Calculations on Ca2CN2O (R-3m) with HSE yield a theoretical density of 2.673 g cm⁻³, a mean nearest-neighbor separation of 1.829 Å, a lattice parameter a of 3.550 Å, a length of lattice vector c of 23.25 Å and a mean Ca-site bond distance (CN = 6) of 2.441 Å.